Computed values

Calculations on Ru_Cu in chalcopyrite-type CuPN₂ (25% Ru doping) with DD-RSH-CAM yield a computed widest DOS gap near the Fermi level E_F of 1.823 eV, a computed electronic gap between occupied and empty levels of 1.823 eV, a total spin magnetic moment of the cell of 1 μB and a largest local spin magnetic moment μ_spin of 0.710 μB.

With r²SCAN, we obtain for Ga substituting for Si in Ti2CSi (P63/mmc) (25% Ga) a cell parameter a of 3.055 Å, a cell parameter along the c axis of 12.91 Å, an average distance from the dopant site to its 6 nearest neighbors of 2.810 Å and a change in average atomic volume of 1.441 %.

With HSEsol, we obtain for the (100) NbFeNi₂ surface (#139) (slab thickness = 7.2 Å) (remark: doubtful: it includes the strain energy of another functional's geometry) a surface energy γ of 2.60 J/m^2.

With r2SCAN+SOC, we obtain for the (110) surface of BaCa4Zn (P4/mmm) (8.1 Å film) a vacuum work function of 2.66 eV.

Calculations on BeZn4S5 (R3m) with PET-MAD-S 1.6 (machine-learned potential) yield a lowest optical-branch frequency at the BZ center (negative for an imaginary mode) of 52.78 cm⁻¹.

With MACE-MPA-0 (machine-learned potential), we obtain for LaZnSi (#22) a bulk elastic modulus of 70 GPa.

Calculations on neutral V_P (6-fold site) in ScNi₆P₄ (#187) (33-atom supercell) with HISS yield a D(E) averaged from about 0.4 eV below to about 0.4 eV above E_F of 0.302 states/eV per atom.

Calculations on the (112̄0) Al₅P₂Sb₃ surface (#160) (slab thickness = 6.2 Å) with HSE03 yield an electron affinity χ of 4.88 eV.

Calculations on PdAuIn₂ (#123) with HSE06 yield a computed E_gap of 0.00 eV.

With MACE-MPA-0 (machine-learned potential), we obtain for Sb_Fe in CsCl-type FeSi (1 of 16 replaced) a substitutional energy of 6.39 eV.

Calculations on Te_Ca in CaGeO₃ perovskite (#62) (1 of 8 replaced) with HSE06 yield a computed widest DOS gap near the Fermi level E_F of 2.714 eV and a computed electronic gap between occupied and empty levels of 0.544 eV.

Calculations on Ba₂MnNiAs₂N (#1) with MACE-MPA-0 (machine-learned potential) (remark: doubtful: the cell and its end members may not have kept one structure) yield a formation energy referenced to the C2/m phases of Ba₂Ni₂As₂N and Ba₂Mn₂As₂N of -53.75 meV per atom.